{"compound": "Cu2InGaS4", "space_group": "I-4", "method": "r²SCAN", "remark": "without LO-TO splitting", "top zone-centre optical mode [cm-1]": 341}
{"compound": "Ga4AsSb3", "space_group": "Pmm2", "measured": "GaAs0.25Sb0.75 (alloy, F-43m): band gap = 0.68 eV (polycrystal, 300 K, optical)", "method": "r²SCAN", "calculated energy gap [eV]": 0.3}